DFT results

CaMgSn6 in P4/mmm, neutral Ca-on-Mg antisite, 32-atom cell / DFT (r2SCAN) / mean outward relaxation of the nearest neighbours around the defect 0.068 Å / maximum displacement of a host atom from its unrelaxed position 0.075 Å
Ru7IrSi8 in Fmmm, neutral Ru vacancy (site 2 of 3), 32-atom cell / DFT (r2SCAN) / mean outward relaxation of the nearest neighbours around the defect -0.119 Å / maximum displacement of a host atom from its unrelaxed position 0.143 Å
Ti3GeO8 in Cmmm, neutral Ti vacancy (site 2 of 2), 24-atom cell / DFT (r2SCAN) / mean outward relaxation of the nearest neighbours around the defect 0.148 Å / maximum displacement of a host atom from its unrelaxed position 0.204 Å
Mo3W4 in C2/m, No. 12, Vac(W)^{0} (next to 4 Mo and 4 W), supercell size: 28 atoms / DFT (r2SCAN) / mean outward relaxation of the nearest neighbours around the defect -0.021 Å / maximum displacement of a host atom from its unrelaxed position 0.031 Å
N8Sc5Y3 in P2/m, No. 10, Sc(Y)^{0} (site 3 of 3), supercell size: 32 atoms / DFT (r2SCAN) / mean outward relaxation of the nearest neighbours around the defect -0.062 Å / maximum displacement of a host atom from its unrelaxed position 0.065 Å
Ru2RhPt in P4mm, neutral Pt-on-Rh antisite, 32-atom cell / DFT (r2SCAN) / mean outward relaxation of the nearest neighbours around the defect 0.018 Å / maximum displacement of a host atom from its unrelaxed position 0.027 Å
ordered In0.25Ga0.5Al0.25As in Pmm2, No. 25, Vac(Ga)^{0} (site 3 of 3), supercell size: 32 atoms / DFT (r2SCAN) / mean outward relaxation of the nearest neighbours around the defect -0.140 Å / maximum displacement of a host atom from its unrelaxed position 0.246 Å
Al10Cu2Pt3 in C2/m, No. 12, Vac(Cu)^{0}, supercell size: 45 atoms / DFT (r2SCAN) / mean outward relaxation of the nearest neighbours around the defect -0.006 Å / maximum displacement of a host atom from its unrelaxed position 0.037 Å
ordered Ba0.75Ca0.25F2 in I4/mmm, No. 139, Vac(F)^{0}, supercell size: 24 atoms / DFT (r2SCAN) / mean outward relaxation of the nearest neighbours around the defect -0.009 Å / maximum displacement of a host atom from its unrelaxed position 0.110 Å
ordered LiBa0.5Ca0.5P in P-3m1, No. 164, Vac(Ca)^{0}, supercell size: 54 atoms / DFT (r2SCAN) / mean outward relaxation of the nearest neighbours around the defect -0.256 Å / maximum displacement of a host atom from its unrelaxed position 0.617 Å
WMoS3Te in R3m, neutral Te vacancy, 54-atom cell / r²SCAN+D3(BJ) / mean outward relaxation of the nearest neighbours around the defect -0.054 Å / maximum displacement of a host atom from its unrelaxed position 0.124 Å
CoSi2Zr6 in P31m, No. 157, Vac(Si)^{0}, supercell size: 27 atoms / DFT (r2SCAN) / mean outward relaxation of the nearest neighbours around the defect 0.051 Å / maximum displacement of a host atom from its unrelaxed position 0.096 Å
Al5N4P in I-4m2, No. 119, Vac(N)^{0} (site 1 of 2), supercell size: 50 atoms / DFT (r2SCAN) / mean outward relaxation of the nearest neighbours around the defect -0.033 Å / maximum displacement of a host atom from its unrelaxed position 0.281 Å
LiRbSe in P4/nmm, No. 129, Vac(Li)^{0}, supercell size: 24 atoms / DFT-PBEsol / mean outward relaxation of the nearest neighbours around the defect 0.104 Å / maximum displacement of a host atom from its unrelaxed position 0.175 Å
C5NbTa2V2 in R3m, No. 160, Va(V)^{0} (site 1 of 2), supercell size: 40 atoms / DFT (r2SCAN) / mean outward relaxation of the nearest neighbours around the defect 0.037 Å / maximum displacement of a host atom from its unrelaxed position 0.134 Å
BaPdP in P-6m2, neutral Ba vacancy, 24-atom cell / DFT (r2SCAN) / mean outward relaxation of the nearest neighbours around the defect -0.004 Å / maximum displacement of a host atom from its unrelaxed position 0.119 Å
As4In7P2Sb in P1, No. 1, Vac(As)^{0} (site 3 of 4), supercell size: 42 atoms / DFT (r2SCAN) / mean outward relaxation of the nearest neighbours around the defect -0.361 Å / maximum displacement of a host atom from its unrelaxed position 0.457 Å
CoInNiSb in Pmma, No. 51, Vac(In)^{0}, supercell size: 32 atoms / DFT (r2SCAN) / mean outward relaxation of the nearest neighbours around the defect -0.079 Å / maximum displacement of a host atom from its unrelaxed position 0.103 Å
HfN6Nb2V3 in P3m1, No. 156, Hf(V)^{0} (site 2 of 3), supercell size: 48 atoms / DFT (r2SCAN) / mean outward relaxation of the nearest neighbours around the defect 0.074 Å / maximum displacement of a host atom from its unrelaxed position 0.080 Å
As3GaIn5P3 in Pm, No. 6, Vac(P)^{0} (site 1 of 3), supercell size: 24 atoms / DFT (r2SCAN) / mean outward relaxation of the nearest neighbours around the defect -0.161 Å / maximum displacement of a host atom from its unrelaxed position 0.606 Å
BaO6V2 in C2/m, No. 12, Va(O)^{0} (site 3 of 3), supercell size: 27 atoms / DFT-PBEsol / mean outward relaxation of the nearest neighbours around the defect 0.285 Å / maximum displacement of a host atom from its unrelaxed position 0.404 Å
GaSi3W2 in P4mm, No. 99, W(Ga)^{0}, supercell size: 24 atoms / DFT (r2SCAN) / mean outward relaxation of the nearest neighbours around the defect 0.009 Å / maximum displacement of a host atom from its unrelaxed position 0.066 Å
AlMgNbRu in F-43m, No. 216, Ru(Al)^{0}, supercell size: 32 atoms / DFT (r2SCAN) / mean outward relaxation of the nearest neighbours around the defect -0.006 Å / maximum displacement of a host atom from its unrelaxed position 0.033 Å
Ga6InP7 in Imm2, No. 44, Vac(P)^{0} (site 4 of 4), supercell size: 28 atoms / DFT (r2SCAN) / mean outward relaxation of the nearest neighbours around the defect -0.188 Å / maximum displacement of a host atom from its unrelaxed position 0.474 Å
Nb15In in Pm-3m, neutral Nb vacancy (site 4 of 4), 32-atom cell / DFT (r2SCAN) / mean outward relaxation of the nearest neighbours around the defect -0.024 Å / maximum displacement of a host atom from its unrelaxed position 0.150 Å
ordered Ba0.5Sr0.5CuSF in P4mm, No. 99, Vac(Cu)^{0}, supercell size: 32 atoms / DFT (r2SCAN) / mean outward relaxation of the nearest neighbours around the defect 0.032 Å / maximum displacement of a host atom from its unrelaxed position 0.109 Å
PuSi2 in P6/mmm, No. 191, Vac(Pu)^{0}, supercell size: 36 atoms / DFT-PBEsol (remark: not the ground state) / mean outward relaxation of the nearest neighbours around the defect -0.080 Å / maximum displacement of a host atom from its unrelaxed position 0.118 Å
Al3IrNi2Y3 in P31m, No. 157, Vac(Al)^{0}, supercell size: 27 atoms / DFT (r2SCAN) / mean outward relaxation of the nearest neighbours around the defect 0.024 Å / maximum displacement of a host atom from its unrelaxed position 0.343 Å
Li2O6PdTe in R3, No. 146, Vac(O)^{0} (site 1 of 2), supercell size: 40 atoms / DFT (r2SCAN) / mean outward relaxation of the nearest neighbours around the defect 0.106 Å / maximum displacement of a host atom from its unrelaxed position 0.458 Å
Sc2TiPt9 in P4/mmm, neutral Pt vacancy (site 2 of 4), 24-atom cell / DFT (r2SCAN) / mean outward relaxation of the nearest neighbours around the defect -0.029 Å / maximum displacement of a host atom from its unrelaxed position 0.094 Å
In2GaTe2Se in I4mm, neutral Se-on-Te antisite (next to 1 Ga and 5 In), 30-atom cell / DFT (r2SCAN) / mean outward relaxation of the nearest neighbours around the defect -0.057 Å / maximum displacement of a host atom from its unrelaxed position 0.102 Å
ZrAu3 in Pmmn, neutral Au vacancy (site 1 of 2), 32-atom cell / DFT (r2SCAN) / mean outward relaxation of the nearest neighbours around the defect -0.062 Å / maximum displacement of a host atom from its unrelaxed position 0.103 Å